Q: What does MS-PBEl give for a neutral Sb-on-Pd antisite in MgPt4PdSb (space group P4/mmm) (28-atom cell, from the pure elements) (remark: doubtful: it includes the strain energy of another functional's geometry)?
A: The defect formation energy is 0.14 eV.

Task: estimate the revPBE0 result for monoclinic Ga₂In₃P₃Sb₂ (space group Cm, monoclinic).
Answer: computed largest spacing between adjacent energy levels near the Fermi level 1.264 eV and computed HOMO-LUMO energy gap ΔEHL 1.264 eV

Task: estimate the r2SCAN+rVV10 result for Ni2GaGe2 (space group Pmmn).
Answer: volume per atom 13.8 Å³ per atom

Task: estimate the DFT (PBEsol) result for monoclinic SnGe₂C₂Si₇ (space group Cm, monoclinic).
Answer: average nearest-neighbor distance around Ge (CN = 4) 2.374 Å and average nearest-neighbor distance around C (CN = 4) 1.986 Å

Q: What does DFT-LDA give for a sheet of monoclinic InSbS (space group C2/m, monoclinic) (1 layer thick)?
A: The conduction-band effective mass is 0.22 m0.

Q: What does HSE03 give for the (100) facet of orthorhombic scandium titanium nitride (ScTiN) (space group Pnma, orthorhombic) (5.3 Å slab) (remark: doubtful: it includes the strain energy of another functional's geometry)?
A: The E_surf is 1.66 J/m^2.

Task: estimate the HSE12s result for the (10-10) trigonal Cd₆S₂Se₃Te surface (space group P31m, trigonal) (12.9 Å slab).
Answer: ionisation energy 6.32 eV

Q: What does HSEsol give for the (10-10) surface of Y3CuGa2Al3 (space group P-62m) (12.0 Å film)?
A: The WF is 3.38 eV.

Q: What does OFR2 give for a Fe_Ge center in A15 Mo₃Ge (substituted fraction x = 1/8)?
A: The density of states within about 0.4 eV of the Fermi energy is 0.545 states/eV per atom, the DOS spin polarization near EF is -9.61 % and the largest local spin magnetic moment μ_spin is 2.446 Bohr magnetons.

Q: What does DFT (PBEsol) give for a Pd_Rh center (site 1 of 3) in monoclinic scandium iridium rhodium boride (Sc₂Ir₃Rh₃B₄) (space group P2/m, monoclinic) (substituted fraction x = 1/6)?
A: The substitutional energy is 0.48 eV.

Q: What does rev-vdW-DF2 give for the (010) monoclinic Bi₂Sr₂O₂Se₃ surface (space group C2/m, monoclinic) (4.1 Å slab)?
A: The electron affinity is 2.95 eV.

Q: What does HSE06 hybrid DFT give for cubic RhInBi intermetallic (space group F-43m, cubic)?
A: The computed band gap is 0.00 eV.

Q: What does LAK give for rhombohedral RhOsSrBaO₆ (space group R3, rhombohedral)?
A: The computed band gap is 0.30 eV.

Task: estimate the MS-PBEl result for In substituting for Cd (site 2 of 5) in Cd5Zn3S8 (space group P3m1) (1 in 15).
Answer: computed largest spacing between adjacent energy levels near the Fermi level 1.339 eV and computed HOMO-LUMO energy gap ΔEHL 0.000 eV

Q: What does r2SCAN meta-GGA give for the (010) facet of orthorhombic Ti₆CoCu₅ intermetallic (space group Cmm2, orthorhombic) (19.4 Å slab)?
A: The E_surf is 1.80 J/m^2.

Task: estimate the BLYP result for the (100) facet of tetragonal CaRuSn intermetallic (space group P4/nmm, tetragonal) (6.8 Å slab) (remark: doubtful: it includes the strain energy of another functional's geometry).
Answer: E_surf 0.79 J/m^2